{"compound": "sandwich of non-crystalline HfO2 between TiN(001) slabs (oxygen content raised by 5.2 atoms per nm²)", "system": "Ti atom (bonded to 5 N at 2.05 to 2.16 Å and 1 Cl at 2.43 Å; bonded to the added Cl; in the electrode's outer plane) at interstitial Cl (2.3 Å into the amorphous HfO2 from the electrode's outer plane) in a stack", "method": "r2SCAN ΔSCF", "remark": "atoms' shifts narrowly missed their lab check; one small model of the interface; the stack has a lower, rebuilt form; includes a wider rearrangement of the stack", "ΔE_B(Ti 2p) relative to the same atom in the defect-free system [eV]": -0.19}